First-principles data

We ran HSE06 on r²SCAN geometries on C2/m β-Ga$_2$O$_3$ with 4.17% B-for-Ga substitution (1.6×10²¹ dopants per cm³) (uncharged dopants in a regular array, each next to 4 oxygen atoms, r2SCAN lattice as before doping, mirror-only site symmetry, SOC ignored) (remark: not checked against measurements; another form is close in energy, and other methods may prefer it) and found that its M$_{rms}$·V$_{cell}$ for dopant scattering of electrons (q = 0.67 Å⁻¹, states 1.21 eV from E$_c$) is 68 eV Å³.
When tetragonal SnO$_2$ (P42/mnm) with 6.25% of the Sn atoms replaced by Ce (1.7×10²¹ cm⁻³) (periodic neutral impurities, r2SCAN lattice of the undoped host, spin-orbit coupling neglected) is calculated with r2SCAN (remark: not checked against measurements), the M$_{rms}$·V$_{cell}$ for dopant scattering of electrons (q = 0.82 Å⁻¹, states 1.90 eV from E$_c$) is 17 eV Å³.
When Y-doped ZnO (P63mc, 6.25% of Zn sites substituted, 2.6×10²¹ cm⁻³) (periodic neutral impurities, r2SCAN lattice of the undoped host, spin-orbit coupling neglected) is calculated with LAK on r²SCAN geometries (remark: not checked against measurements), the M$_{rms}$·V$_{cell}$ for dopant scattering of electrons (q = 0.60 Å⁻¹, states 1.05 eV from E$_c$) is 30 eV Å³.
When Sr-doped ZnO (P63mc, 2.78% of Zn sites substituted, 1.2×10²¹ cm⁻³) (periodic neutral impurities, r2SCAN lattice of the undoped host, spin-orbit coupling neglected) is calculated with LAK on r²SCAN geometries (remark: not checked against measurements), the M$_{rms}$·V$_{cell}$ for dopant scattering of electrons (q = 0.60 Å⁻¹, states 1.05 eV from E$_c$) is 56 eV Å³.
When rhombohedral (R3m) InGaZnO$_4$ in which 6.25% of the Zn is replaced by Ca ([Ca] = 7.7×10²⁰ cm⁻³) (layered Ga/Zn ordering, periodically repeated neutral impurities, r2SCAN lattice of the pure host crystal, spin-orbit coupling not included) is calculated with r2SCAN (remark: not checked against measurements), the M$_{rms}$·V$_{cell}$ for dopant scattering of electrons (q = 0.60 Å⁻¹, states 1.09 eV from E$_c$) is 27 eV Å³.
We ran r2SCAN on H-doped ZnO (P63mc, 6.25% of O sites substituted, 2.6×10²¹ cm⁻³) (ordered doping, neutral 3m-symmetry centers, lattice parameters constrained to undoped r2SCAN values, excluding spin-orbit coupling) (remark: not checked against measurements; another form is close in energy, and other methods may prefer it) and found that its M$_{rms}$·V$_{cell}$ for dopant scattering of electrons (q = 0.60 Å⁻¹, states 1.05 eV from E$_c$) is 160 eV Å³.
When β-Ga2O3 (C2/m) with Mo on 2.5% of the Ga sites (9.5×10²⁰ cm⁻³) (periodic array of neutral dopants, site beside 6 O, at the undoped r2SCAN lattice, no spin-orbit coupling) is calculated with LAK on r²SCAN geometries (remark: not checked against measurements), the M$_{rms}$·V$_{cell}$ for dopant scattering of electrons (q = 0.67 Å⁻¹, states 1.19 eV from E$_c$) is 32 eV Å³.
When In$_2$O$_3$ (cubic, Ia-3) with a substitutional Zr content of 9.5×10²⁰/cm³ (3.12% of In lattice sites) (periodically repeated neutral dopants, site with 6 O neighbors and point symmetry 2, r2SCAN lattice constants of the pristine host, no SOC) is calculated with LAK on r²SCAN geometries (remark: not checked against measurements; another form is close in energy, and other methods may prefer it), the M$_{rms}$·V$_{cell}$ for dopant scattering of electrons (q = 0.62 Å⁻¹, states 1.21 eV from E$_c$) is 40 eV Å³.